compound	space group	system	theory	result
HfNW	#157	nitrogen-site boron (B_N) (site 2 of 2), 1 in 9	DFT (LDA)	substitution energy 2.5 eV
CdPbSTe(11-20)	#160	8.4 Å film	HSE06@PBE	electron affinity 3.5 eV
ordered W0.5Mo0.5S2	-	neutral tungsten-on-molybdenum antisite defect (W_Mo) in a sheet, 36-atom cell	PBE0	calculated widest gap near the Fermi level 2.935 eV; calculated gap between filled and empty levels 2.935 eV
TiSnSe4	-	sheet	RPBE+SOC	density of states within about 0.4 eV of the Fermi level 0.279 states/eV per atom